DFT results

At the DFT (r2SCAN) level, ScTa$_2$B$_6$ (space group P6/mmm, No. 191) shows a spectral reflectance R(λ) at 450 nm of 48 %, a spectral reflectance R(λ) at 550 nm of 51 %, a spectral reflectance R(λ) at 633 nm of 53 % and a spectral reflectance R(λ) at 650 nm of 54 %.